compound & system & functional & remark & result \\
\hline
hydroxylated monoclinic ZrO2(-111), with 4.5 bridging OH per nm² & surface Zr atom (bonded to 6 O, and to N of the adsorbate; 1.5 Å below the adsorbate-free surface's top heavy atom) beside the adsorbed product of the step O-Zr(C5H5)(NMe2)2* + H2O → O-Zr(C5H5)(NMe2)(OH)* + HNMe2 (earlier: ZrCp(NMe2)3 binds at O-H and loses NMe2 as HNMe2), coverage 0.75 per nm² & PBEsol ΔSCF on r²SCAN+rVV10 geometries & its lab check passed, but had no case like this; its calibration, in a metal, may not carry over; the product may have lower forms; less sure for a transition metal in a compound & Zr 3d5/2 core-level binding energy (CLBE, from the surface's pre-adsorption vacuum level, aligned to one measured peak) 185.74 eV \\
a-Si₃N₄ with 4.3 NH₂/nm² and 4.3 NH/nm² & reaction Mo(CO)6 → Mo(CO)5* + CO at a full inhibitor layer of hexafluoroacetylacetone (enol) (bound by Hhfac + NH2* → C5HO2F6* + NH3; 1.7 per nm²), 1.16 nm² periodic slab, gas held at 10 Pa & transition-state theory on r²SCAN+rVV10 & not checked against measurements; its edge-sharing tetrahedra may be unusually reactive; one patch of a glass that a learned potential made; the slab has a lower form; with estimated vibrations & log10 A (s⁻¹), reaction from the adsorbed state, 250 °C 12.2; decadic logarithm of the rate coefficient in s⁻¹ for reaction out of the adsorbed state at 250 °C -7.3 \\
polar-oriented GaN with SiO₂ overlayers & Si atom (bonded to 4 O at 1.61 to 1.64 Å; 6.1 Å into the amorphous SiO2 from the interface at the N face (000-1) of GaN) (the lower in binding energy of 2 such) in a stack & PBEsol ΔSCF on HSE06 geometries & atoms' shifts narrowly missed their lab check; one small model of the interface; the frozen core made Si's shifts 12% too large in test molecules & Si 2p CLS vs. mean BE inside a-SiO₂ 0.04 eV; initial-state (IS) term of the Si 2p core-level shift (CLS) with the mean line inside the amorphous SiO₂ taken as zero 0.04 eV; final-state screening component of the Si 2p XPS shift from the mean line in the bulk-like region of the amorphous SiO₂ 0.00 eV \\
Be-doped tetragonal (P42/nmc) HfO₂ with Be on 3.12% of cation sites and compensating vacancies on 1.56% of O sites & in-plane cell vectors of the polar phase's (111) plane scaled by +2% biaxial strain, own orientation of lowest energy, one special quasi-random Hf₃₁BeO₆₃ cell & r²SCAN+rVV10 & the tetragonal cell is distorted, and is tetragonal only on average & mean Born effective charge on Be atoms 2.02 e; mean Born effective charge on Hf atoms 5.15 e; mean Born effective charge on O atoms -2.57 e \\
gas-phase abstraction from WF₆ by SiH₃ to form WF₅ and SiH₃F & - & r²SCAN-D4//ωB97X-D3(BJ) & the same calculation in ωB97M-V missed its lab check on transition metals' reaction enthalpies; strong spin-orbit coupling is left out & molar reaction enthalpy ΔrH at T = 298 K -75.7 kJ/mol \\
a-In–Ga–Zn–O with cation ratio In:Ga:Zn = 1:3:2 & In atom (bonded to 5 O at 2.09 to 2.23 Å), pristine, quenched model 2 & r²SCAN with semicore states & such values missed their lab check, which had only other elements; a learned potential made the glass & ¹¹⁵In C_Q 274 MHz \\
bare m-HfO₂(1̄11) surface & N atom (bonded to 2 C and Hf; one of 2 alike) of intact adsorbed Hf(NMe2)4, θ = 0.76 nm⁻² & r²SCAN ΔSCF on r²SCAN+rVV10 geometries & its lab check passed, but had no case like this & N 1s core-level binding energy (CLBE, from the surface's pre-adsorption vacuum level, aligned to one measured peak) 402.37 eV \\
bare bixbyite Y2O3(111) & reaction Y(HCOO)2* + HCOOH(g) → Y(HCOO)3* + H* (on O) at a top Y atom (originally bonded to 5 O), 1.94 nm² cell & r²SCAN+rVV10 & not checked against measurements; a state may be metastable & ligand uptake energy (negative = exothermic) -1.86 eV \\